Simulation summary

With LDA, we obtain for HZO (HfZrO₄) (P4̄m2) (biaxially strained by +0.75% in the (001) plane) a frequency of the lowest Γ-point optical mode (negative values denote imaginary frequencies) of 105.7 cm⁻¹.
Calculations on Zn₂SSe (P4̄m2) (+2.4% equibiaxial strain in (110), other strain components zero) with Stillinger-Weber (force field) yield a frequency of the lowest Γ-point optical mode (negative values denote imaginary frequencies) of 137.5 cm⁻¹.
With PET-OMAD-S (machine-learned potential), we obtain for Ge₁₁Si₃ (Cm) a frequency of the lowest Γ-point optical mode (negative values denote imaginary frequencies) of 62.24 cm⁻¹.
With PET-OMat-S (machine-learned potential), we obtain for SiGe (P6̄m2) (under uniaxial strain of +1% in the [112̄0] direction) a frequency of the lowest Γ-point optical mode (negative values denote imaginary frequencies) of 75.32 cm⁻¹.
Calculations on CuPt-ordered In₂AsSb with PET-OMat-S (machine-learned potential) yield a frequency of the lowest Γ-point optical mode (negative values denote imaginary frequencies) of 33.38 cm⁻¹.
With GFN1-xTB (tight binding), we obtain for AgCuCl₂ (R3m) a frequency of the lowest Γ-point optical mode (negative values denote imaginary frequencies) of 40.76 cm⁻¹.
With SevenNet-l3i5+D3(BJ) (machine-learned potential), we obtain for BaZrPb2O7 (Imma) a frequency of the lowest Γ-point optical mode (negative values denote imaginary frequencies) of -175.7 cm⁻¹.
Calculations on a sheet of WMoTe4 with MACE-MPA-0 (machine-learned potential) yield a frequency of the lowest Γ-point optical mode (negative values denote imaginary frequencies) of 67.49 cm⁻¹.
With GFN1-xTB (tight binding), we obtain for 2H-gallium(III) phosphide (under uniaxial strain of -0.5% in the [112̄0] direction) a frequency of the lowest Γ-point optical mode (negative values denote imaginary frequencies) of 71.52 cm⁻¹.
Calculations on In4TeSe2S (P3m1) with PBE+D3(BJ) yield a frequency of the lowest Γ-point optical mode (negative values denote imaginary frequencies) of 19.41 cm⁻¹.
With PBE, we obtain for A-type lanthana (+3% equibiaxial strain in (0001), other strain components zero) a frequency of the lowest Γ-point optical mode (negative values denote imaginary frequencies) of 89.33 cm⁻¹ and an average high-frequency dielectric constant of 4.739. In the lab, unstrained La2O3 (P-3m1) shows an electronic permittivity of 4 (from refractive index squared).
Calculations on GaVCSi (P3m1) with PET-OMat-S (machine-learned potential) yield a frequency of the lowest Γ-point optical mode (negative values denote imaginary frequencies) of 90.10 cm⁻¹.
Calculations on YInN₂ (I4₁/amd) with PBE yield a frequency of the lowest Γ-point optical mode (negative values denote imaginary frequencies) of 111.5 cm⁻¹.
Calculations on rutile TiO2 (P42/mnm) (+1% biaxial strain in the (001) plane, other dimensions held) with Buckingham (force field) yield a frequency of the lowest Γ-point optical mode (negative values denote imaginary frequencies) of 161.8 cm⁻¹.
Calculations on ZnSnO₂ (I4mm) with LDA yield a frequency of the lowest Γ-point optical mode (negative values denote imaginary frequencies) of 158.1 cm⁻¹.
With MACE-MPA-0 (machine-learned potential), we obtain for Pb₂HfSnO₆ (P4mm) a frequency of the lowest Γ-point optical mode (negative values denote imaginary frequencies) of -49.33 cm⁻¹.